| Formula | Symmetry | Functional | Mean linear thermal expansion at 300 K by r2SCAN [10⁻⁶/K] | Mean linear thermal expansion from 300 to 1000 K by r2SCAN [10⁻⁶/K] | Mean Grüneisen parameter at 300 K by r2SCAN | Thermal pressure coefficient at 300 K by r2SCAN [MPa/K] |
|---|---|---|---|---|---|---|
| PaCoC2 | P4/nmm | r2SCAN, quasi-harmonic to first order | 7.3 | 8.5 | 1.93 | 5.52 |
| corundum-type Ta₂Mg₄O₉ | - | r2SCAN, quasi-harmonic to first order | 8.1 | 9.8 | 1.35 | 3.82 |
| Fe₅Zr | #216 | r2SCAN, quasi-harmonic to first order | 8.4 | 8.9 | 1.41 | 3.98 |
| Al₂HgSiSb₄ | #121 | r2SCAN, quasi-harmonic to first order | 6.1 | 6.7 | 0.76 | 0.97 |